Computed values

[r²SCAN] Sn-doped Σ7 (321)[1̄11] symmetric tilt grain boundary in fcc Ir, most stable site, one solute atom per 0.83 nm²: distance between the tin solute and its closest iridium neighbor = 2.57 Å, Sn solute charge from Bader analysis = 1.14 e, Voronoi cell volume of the Sn solute = 16.8 Å³